Computed values

Task: estimate the r²SCAN+rVV10 result for an F atom (bonded to C; F-C 1.34 Å; one of 3 alike) of intact adsorbed hexafluoroacetylacetone (enol) on clean amorphous InGaZnO4 (θ = 0.86 nm⁻²) (remark: one small patch, and a learned potential made the glass; at best metastable, as a reacted form is lower; a bond of the surface opens).
Answer: height along the surface normal, measured from the adsorbate-free slab's topmost heavy atom 2.5 angstrom

Task: estimate the PBEsol (partly with r²SCAN force constants) + T-matrix and Boltzmann transport result for O on N's site in wurtzite AlN (space group P63mc) (charge +1, no free-carrier scattering, 1e20 defects/cm³) (remark: the same calculation in r2SCAN missed its lab check on dopants that give free carriers; the defect's scattering is probably a little low).
Answer: average phonon-defect scattering rate at 2 THz due to force-constant changes only 0.033 ns⁻¹, average phonon-defect scattering rate at 3 THz due to force-constant changes only 0.20 ns⁻¹, average phonon-defect scattering rate at 4 THz due to force-constant changes only 0.67 ns⁻¹, average phonon-defect scattering rate at 6 THz due to force-constant changes only 4.9 ns⁻¹, average phonon-defect scattering rate at 8 THz due to force-constant changes only 22 ns⁻¹ and average phonon-defect scattering rate at 12 THz due to force-constant changes only 21 ns⁻¹

Q: What does r²SCAN+rVV10 give for a 6-atom Ir cluster on Ru(0001) (unreacted with the surface) (remark: this method missed its lab check; a larger cell may hold a lower, longer shape)?
A: The energy of the heaped or upright form less the flat-lying form is 1.81 eV.

Q: What does rev-vdW-DF2 give for the reaction CH3CH* → CH3C* + H* on Si-terminated C54-TiSi2(111) (remark: this method missed its lab check)?
A: The barrier height from the adsorbed reactant to the transition state is 0.59 eV.

Q: What does rev-vdW-DF2//r²SCAN+rVV10 give for the reaction [C6H6N]* + GaMe3 → Me* + [C6H6N]GaMe2 (GaMe3 = trimethylgallium) at a full inhibitor layer of aniline (bound by aniline + OH* → C6H6N* + H2O; 4.5 per nm²), less one molecule per cell, on OH-terminated amorphous Al2O3 (7.2 OH nm⁻²) (1.11 nm² of surface per supercell) (remark: not checked against measurements; an unconfirmed saddle; one patch of a glass that a learned potential made; the slab has a lower form)?
A: The transition-state energy relative to the separated reactants is 0.48 eV and the transition-state energy relative to the adsorbed state is 1.25 eV.

Q: What does r²SCAN+rVV10 give for vacancy-compensated Cd-doped Pca2₁ Hf0.5Zr0.5O2, Cd on 9.38% of cation sites and vacancies on 4.69% of O sites (0 GPa, Zr15Hf14Cd3O61 quasirandom supercell, single configuration) (remark: the polar phase is strongly distorted; a more distorted form of the stress-free polar phase is lower; linear only in small fields)?
A: The average low-frequency dielectric constant at constant strain is 28.5, the low-frequency dielectric constant along [100], the long axis, at constant strain is 22.3, the static dielectric constant along b at fixed strain is 28.9 and the low-frequency dielectric constant along [001], the polar axis, at constant strain is 34.3.

Q: What does ωB97M-V//r²SCAN+rVV10 give for the reaction CH3O3S* + H2 → MeSO3H + H* at a full inhibitor layer of methanesulfonic acid (bound by MeSO3H + OH* → CH3SO3* + H2O; 0.7 per nm²) on amorphous SiO2 with a methylated surface, used as a model of SiOCH, having 2.8 Si-CH3 and 1.4 OH per square nanometer (1.45 nm² of surface per supercell) (remark: r2SCAN+rVV10 missed its lab check on layers' densities and losses; one patch of a glass that a learned potential made; the slab may have a lower form)?
A: The transition-state energy relative to the adsorbed state is 1.85 eV, the transition-state energy relative to the separated reactants is 1.75 eV, the reaction energy before product desorption, relative to the separated reactants is 0.78 eV, the ΔE_rxn (separated reactants → separated products) is 1.33 eV and the energy required to desorb the gaseous product is 0.55 eV.

Task: estimate the HSE06 on r²SCAN geometries result for the threading mixed (a+c) dislocation in InN (space group P63mc) (Burgers vector 1/3⟨11-23⟩, line along [0001], glide plane (1-100), core structure: 5/7 ring, dipole array with cores 21 Å apart) (remark: the same calculation in r2SCAN missed its lab check; the cell has little or no gap, so it may not be converged; an electronic state is unsure; the lowest core is split in two, so its energy depends on the cell; the structures' cores lie at unlike spacings).
Answer: E_core − E_core(lowest structure in r2SCAN) 0.221 eV/Å